[HSE06] diamond cubic Si, Fᵢ–Sn_Si complex, net spin 0 μB at charge +1 and 1 μB at charge 0, in a metastable form at charge +1 (remark: it has rearranged away from the named sites; one charge is never the lowest (negative U); the pair isn't bound at some charges): configuration-coordinate difference ΔQ between the q = +1 and q = 0 equilibrium geometries = 3.08 amu^½ Å, ΔR_max between charge states +1 and 0 = 0.38 Å
[DD-r²SCAN] InGaZnO4 (P2/m), Mg on Zn's site next to a vacancy of In, with its cations ordered, on the In site with 6 O neighbours at a mean 2.19 Å, net spin 1 μB at charge -2 and 0 μB at charge -3 (remark: the same atoms are lower as another defect; the pair isn't bound at some charges): configuration-coordinate difference ΔQ between the q = -2 and q = -3 equilibrium geometries = 2.98 amu^½ Å, ΔR_max between charge states -2 and -3 = 0.17 Å
[HSE06] interstitial oxygen close to the interface between Al₂O₃ and Al₀.₂₅Ga₀.₇₅N(0001), 5.9 Å into the Al0.25Ga0.75N from interface 1, the Ga face, (0001), of Al0.25Ga0.75N against Al2O3, bonded to 1 Al + 3 Ga at charge +2, bonded to 1 Al + 2 Ga at charge -2 (remark: one site in one model; includes a wider rearrangement of the stack; the defect moves or rebonds away from this site; this method missed its lab check; includes rebonding): configuration-coordinate difference ΔQ between the +2 and 0 charge states = 12.0 amu^½ Å
[HSE06+D3(BJ)] an O vacancy near the interface of amorphous Al2O3 on SnO(001), 4.9 Å into the amorphous Al2O3 from interface 2, at a site bonded to 3 Al (remark: one site in one model; a lower structure may be missing; this method missed its lab check; includes rebonding): configuration-coordinate difference ΔQ between the +2 and 0 charge states = 17.0 amu^½ Å
[r2SCAN] ZB InP, Tc_In defect, net spin 1 μB at charge +1 and 0 μB at charge 0: configuration-coordinate difference ΔQ between the q = +1 and q = 0 equilibrium geometries = 1.26 amu^½ Å, ΔR_max between charge states +1 and 0 = 0.04 Å
[HSE06] ZrHfO₄ (No. 7), V_Hf defect, net spin 1 μB at charge -1 and 0 μB at charge -2: configuration-coordinate difference ΔQ between the q = -1 and q = -2 equilibrium geometries = 2.75 amu^½ Å, ΔR_max between charge states -1 and -2 = 0.25 Å
[HSE06] MgO (Fm-3m), Au on Mg's site, net spin 2 μB at charge +1 and 1 μB at charge 0 (remark: the spin is unsure): configuration-coordinate difference ΔQ between the q = +1 and q = 0 equilibrium geometries = 1.53 amu^½ Å, ΔR_max between charge states +1 and 0 = 0.20 Å
[HSE06] cubic diamond (C), Hᵢ–Ge_C complex, net spin 0 μB at charge +1 and 1 μB at charge 0 (remark: it has rearranged away from the named sites; the pair isn't bound at some charges): configuration-coordinate difference ΔQ between the q = +1 and q = 0 equilibrium geometries = 0.80 amu^½ Å, ΔR_max between charge states +1 and 0 = 0.39 Å
[DD-r²SCAN] wurtzite GaN, V_N–Ge_Ga complex, net spin 0 μB at charge +2 and 1 μB at charge +1, in a metastable form at charge +1 (remark: the pair isn't bound at some charges): configuration-coordinate difference ΔQ between the q = +2 and q = +1 equilibrium geometries = 3.78 amu^½ Å, ΔR_max between charge states +2 and +1 = 0.25 Å
[HISS] alpha-quartz SiO2 (P3221), Sn on Si's site next to a vacancy of Si, net spin 0 μB at charge 0 and 1 μB at charge -1 (remark: the same atoms are lower as another defect): configuration-coordinate difference ΔQ between the q = 0 and q = -1 equilibrium geometries = 7.20 amu^½ Å, ΔR_max between charge states 0 and -1 = 1.11 Å
[r2SCAN] rutile SnO₂ (No. 136), Co_Sn defect, net spin 2 μB at charge +1 and 1 μB at charge 0 (remark: the spin is unsure; one charge would lose its carrier to a band): configuration-coordinate difference ΔQ between the q = +1 and q = 0 equilibrium geometries = 1.27 amu^½ Å, ΔR_max between charge states +1 and 0 = 0.05 Å
[r2SCAN] monoclinic Ga₂O₃, K_Ga defect, on the Ga site with 6 O neighbours at a mean 2.00 Å, net spin 1 μB at charge -1 and 0 μB at charge -2 (remark: one charge is never the lowest (negative U)): configuration-coordinate difference ΔQ between the q = -1 and q = -2 equilibrium geometries = 2.19 amu^½ Å, ΔR_max between charge states -1 and -2 = 0.17 Å
[HSE06] 4H-SiC, V_Si–Mg_Si complex, on the quasi-cubic site of Si and the quasi-cubic site of Si, net spin 1 μB at charge -1 and 2 μB at charge -2, in a metastable form at charge -2 (remark: the same atoms are lower as another defect; may be a broken-symmetry spin state; the spin is unsure; the pair isn't bound at some charges): configuration-coordinate difference ΔQ between the q = -1 and q = -2 equilibrium geometries = 1.25 amu^½ Å, ΔR_max between charge states -1 and -2 = 0.19 Å
[HSE06] H interstitial near the amorphous Al₂O₃/amorphous SiO₂ interface, 3.6 Å into the amorphous SiO2 from interface 1, bonded to 1 O at charge +1, bonded to 1 Si at charge -1 (remark: one site in one model; its depth differs with its charge; this method missed its lab check; includes rebonding): configuration-coordinate difference ΔQ between the +1 and -1 charge states = 9.4 amu^½ Å
[DD-r²SCAN] monoclinic HfO₂, Sn_Hf–C_O complex, on the O site with 3 Hf neighbours at a mean 2.08 Å, net spin 2 μB at charge 0 and 1 μB at charge -1, in a metastable form at charge -1 (remark: one charge is never the lowest (negative U); the spin is unsure): configuration-coordinate difference ΔQ between the q = 0 and q = -1 equilibrium geometries = 2.55 amu^½ Å, ΔR_max between charge states 0 and -1 = 0.14 Å
[DD-r²SCAN] rutile (TiO₂), Ru_Ti defect, net spin 1 μB at charge +3 and 2 μB at charge +2 (remark: depends on the cell's size): configuration-coordinate difference ΔQ between the q = +3 and q = +2 equilibrium geometries = 1.88 amu^½ Å, ΔR_max between charge states +3 and +2 = 0.10 Å